Formula & Case & Functional & Remark & Result \\
\hline
amorphous HfO2 with 6.7 OH per nm² & reaction [C4H9O3P]H* + Hf(OtBu)4 → [C4H9O3P]Hf(OtBu)3* + tBuOH (Hf(OtBu)4 = tetrakis(tert-butoxo)hafnium) at a full inhibitor layer of butylphosphonic acid (bound by BuPO3H2 + OH* → PC4H10O3* + H2O; 3.3 per nm²), less one molecule per cell,, 1.19 nm² cell, gas at 10 Pa & transition-state theory on rev-vdW-DF2//r2SCAN+rVV10 & not checked against measurements; one patch of a glass that a learned potential made; with estimated vibrations & log10 γ (γ = reaction probability per collision) at 250 °C -9.2 \\
gas-phase reaction H2O + cyclo[OSiH2OSiH2] → HOSiH2OSiH2OH & second reactant: a molecular model of a siloxane ring of two Si; surface modeled: silica & transition-state theory with Eckart tunneling on ωB97M-V//ωB97X-D3(BJ) & not checked against measurements & log10 of the fraction of collisions leading to reaction at 100 °C (high-pressure limit) -10.3; log10 of the fraction of collisions leading to reaction at 200 °C (high-pressure limit) -8.9; log10 of the fraction of collisions leading to reaction at 300 °C (high-pressure limit) -8.0; log10 of the fraction of collisions leading to reaction at 400 °C (high-pressure limit) -7.4 \\
clean W(110) surface & reaction Mo(C6H6)2 → C12H11Mo* + H* (by C-H scission) at a full inhibitor layer of (dimethylamino)trimethylsilane (bound by SiMe3(NMe2) → SiC5H14N* + ½ H2; 2.0 per nm²), less one molecule per cell,, at a gas pressure of 10 Pa, in a 1.48 nm² simulation cell & transition-state theory on optB88-vdW//r2SCAN+rVV10 & not checked against measurements; a structure isn't fully relaxed; with estimated vibrations & log10 γ (γ = reaction probability per collision) at 250 °C 0.0 \\
silylation channel of the gas-phase CuCl + SiH$_4$ reaction leading to Cu(SiH$_3$) + HCl & - & transition-state theory with Eckart tunneling on ωB97M-V//ωB97X-D3(BJ) & not checked against measurements & log10 of the fraction of collisions leading to reaction at 100 °C (high-pressure limit) -15.4; log10 of the fraction of collisions leading to reaction at 200 °C (high-pressure limit) -12.7; log10 of the fraction of collisions leading to reaction at 300 °C (high-pressure limit) -10.9; log10 of the fraction of collisions leading to reaction at 400 °C (high-pressure limit) -9.6 \\
clean TiN (100) facet & reaction Mo(PhEt)2 → C16H19Mo* + H* (by C-H scission, on the surface's metal atoms; Mo(PhEt)2 = bis(ethylbenzene)molybdenum) at a full inhibitor layer of bis(dimethylamino)dimethylsilane (bound by SiMe2(NMe2)2 → SiC4H12N* + C2H6N*; 1.1 per nm²), at a gas pressure of 10 Pa, in a 1.78 nm² simulation cell & transition-state theory on rev-vdW-DF2//r2SCAN+rVV10 & not checked against measurements; a structure isn't fully relaxed; with estimated vibrations & log10 γ (γ = reaction probability per collision) at 250 °C -17.5 \\
amorphous Si3N4 with 4.3 NH2 and 4.3 NH per nm² & reaction N-H* + Hf(OiPr)4 → N-Hf(OiPr)3* + iPrOH (Hf(OiPr)4 = tetraisopropoxohafnium) at a full inhibitor layer of acetylacetone (enol) (bound by Hacac + NH2* → C5H7O2* + NH3; 3.4 per nm²), less one molecule per cell,, 1.16 nm² cell, gas at 10 Pa & transition-state theory on HSE06-D3(BJ)//r2SCAN+rVV10 & not checked against measurements; from a constrained structure, not a true saddle; its edge-sharing tetrahedra may be unusually reactive; one patch of a glass that a learned potential made; the slab has a lower form; with estimated vibrations & log10 γ (γ = reaction probability per collision) at 250 °C -26.9 \\
gas-phase silylation Ni(CH2CHCH2)Cp + SiH4 → Ni(SiH3)Cp + CH3CHCH2 & - & transition-state theory with Eckart tunneling on ωB97M-V//ωB97X-D3(BJ) & not checked against measurements; part of the path wasn't followed, so the barrier may be higher; needs a change of spin, so may be far slower & log10 of the fraction of collisions leading to reaction at 100 °C (singlet path, high-pressure limit) -15.0; log10 of the fraction of collisions leading to reaction at 200 °C (singlet path, high-pressure limit) -12.6; log10 of the fraction of collisions leading to reaction at 300 °C (singlet path, high-pressure limit) -11.0; log10 of the fraction of collisions leading to reaction at 400 °C (singlet path, high-pressure limit) -9.9 \\
the gas-phase silylation TaI5 + SiH2Cl2 → Ta(SiHCl2)I4 + HI & - & transition-state theory with Eckart tunneling on ωB97M-V//ωB97X-D3(BJ) & not checked against measurements & log10 of the fraction of collisions leading to reaction at 100 °C (high-pressure limit) -21.2; log10 of the fraction of collisions leading to reaction at 200 °C (high-pressure limit) -18.0; log10 of the fraction of collisions leading to reaction at 300 °C (high-pressure limit) -15.9; log10 of the fraction of collisions leading to reaction at 400 °C (high-pressure limit) -14.5 \\
bare Mo(110) & reaction C2H5S* + H2 → EtSH + H* at a full inhibitor layer of ethanethiol (bound by EtSH → C2H5S* + ½ H2; 5.9 per nm²), 1.54 nm² cell, gas at 10 Pa & transition-state theory on optB88-vdW//r2SCAN+rVV10 & r2SCAN+rVV10 missed its lab check on layers' densities and losses; a higher saddle may lie on the way; an unconfirmed saddle; with estimated vibrations & log10 γ (γ = reaction probability per collision) at 250 °C -13.1 \\
the gas-phase abstraction RhCl3 + CH3 → RhCl2 + CH3Cl & - & transition-state theory with Eckart tunneling on ωB97M-V//ωB97X-D3(BJ) & not checked against measurements; in ωB97M-V at 300 °C it's limited by collisions, so only an upper bound; a ground state's spin is unsure; needs a change of spin, so may be far slower; overstated, as the saddle lies below the reactants & log10 of the reaction probability per collision (100 °C, doublet path, high-pressure limit) 0.0; log10 of the reaction probability per collision (200 °C, doublet path, high-pressure limit) 0.0; log10 of the reaction probability per collision (300 °C, doublet path, high-pressure limit) 0.0; log10 of the reaction probability per collision (400 °C, doublet path, high-pressure limit) 0.0 \\
the gas-phase protolysis Ir(acac)(CO)2 + HCOOH → Ir(HCOO)(CO)2 + Hacac & Hacac: acetylacetone (enol), acac: acetylacetonate & transition-state theory with Eckart tunneling on ωB97M-V//ωB97X-D3(BJ) & this method missed its lab check on rates; a lower saddle may exist & log10 of the fraction of collisions leading to reaction at 100 °C (high-pressure limit) -9.5; log10 of the fraction of collisions leading to reaction at 200 °C (high-pressure limit) -8.6; log10 of the fraction of collisions leading to reaction at 300 °C (high-pressure limit) -8.0; log10 of the fraction of collisions leading to reaction at 400 °C (high-pressure limit) -7.5 \\
the gas-phase protolysis WH2Cp2 + HCOOH → WH(HCOO)Cp2 + H2 & - & transition-state theory with Eckart tunneling on ωB97M-V//ωB97X-D3(BJ) & this method missed its lab check on rates & log10 of the fraction of collisions leading to reaction at 100 °C (high-pressure limit) -25.3; log10 of the fraction of collisions leading to reaction at 200 °C (high-pressure limit) -21.0; log10 of the fraction of collisions leading to reaction at 300 °C (high-pressure limit) -18.1; log10 of the fraction of collisions leading to reaction at 400 °C (high-pressure limit) -16.0 \\